| Compound | Space group | System | Functional | Remark | Result |
|---|---|---|---|---|---|
| lead(II) sulfide (PbS) | Cmcm | electrons | r2SCAN + spin-orbit coupling | The undoped crystal's own electrons and holes change the coefficient by 10 μV/K or more up to 10¹⁸ per cm³ at 900 K, and the second set's often at heavier doping and lower temperature too. Those values hang on the gap, and on giving electrons and holes the same relaxation time. r2SCAN usually makes a gap too narrow. HSE06 gives these bands a gap of 1.29 eV | highest power factor over relaxation time (300 K) 26 ×10¹⁰ W/(m K² s); highest power factor over relaxation time (600 K) 66 ×10¹⁰ W/(m K² s); highest power factor over relaxation time (900 K) 100 ×10¹⁰ W/(m K² s) |
| TeSe2 | C2 | at 600 K | r2SCAN+rVV10 | - | cubic forces at classical thermal displacements percent of harmonic 28; four phonon percent of heat carrying phonons scattering 15; tunnelling percent of conductivity 7 |
| HfPdGa | P-62c | - | DFT-r2SCAN | - | plasma energy (a) 0.97 eV; plasma energy (c) 2.9 eV |
| CaMgIn4S8 | R3m | holes | r2SCAN + spin-orbit coupling | The undoped crystal's own electrons and holes change the coefficient by 10 μV/K or more up to 10¹⁸ per cm³ at 900 K, and the second set's often at heavier doping and lower temperature too. Those values hang on the gap, and on giving electrons and holes the same relaxation time. r2SCAN usually makes a gap too narrow. HSE06 gives these bands a gap of 1.52 eV | Seebeck coefficient at 600 K (doping 1e+18 per cm³) 789 μV/K; Seebeck coefficient at 600 K (doping 1e+19 per cm³) 591 μV/K; Seebeck coefficient at 600 K (doping 1e+20 per cm³) 396 μV/K; Seebeck coefficient at 600 K (doping 1e+21 per cm³) 215 μV/K |
| Ca3PbH2 | Cmcm | - | DFT-r2SCAN | - | mean on site force constant (Ca) 76 N/m; mean on site force constant (Pb) 54 N/m; mean on site force constant (H) 57 N/m |
| Mg2SeS | I-42d | electrons | HSE06 + spin-orbit coupling | - | highest power factor over relaxation time (300 K) 2.0 ×10¹⁰ W/(m K² s); highest power factor over relaxation time (600 K) 10 ×10¹⁰ W/(m K² s); highest power factor over relaxation time (900 K) 25 ×10¹⁰ W/(m K² s) |
| B2 rhodium aluminide | Pm-3m | electrons | r2SCAN + spin-orbit coupling | The undoped crystal's own electrons and holes change the coefficient by 10 μV/K or more up to 10²¹ per cm³ at 300 K, up to 10²¹ at 600 K and up to 10²¹ at 900 K, and the second set's often at heavier doping and lower temperature too. Those values hang on the overlap, and on giving electrons and holes the same relaxation time. HSE06 gives these bands no gap | Seebeck coefficient at 300 K (doping 1e+18 per cm³) -3 μV/K; Seebeck coefficient at 300 K (doping 1e+19 per cm³) -3 μV/K; Seebeck coefficient at 300 K (doping 1e+20 per cm³) -3 μV/K; Seebeck coefficient at 300 K (doping 1e+21 per cm³) -4 μV/K |
| B3 aluminum phosphide | - | electrons | HSE06 + spin-orbit coupling | - | highest power factor over relaxation time (300 K) 8.1 ×10¹⁰ W/(m K² s); highest power factor over relaxation time (600 K) 22 ×10¹⁰ W/(m K² s); highest power factor over relaxation time (900 K) 42 ×10¹⁰ W/(m K² s) |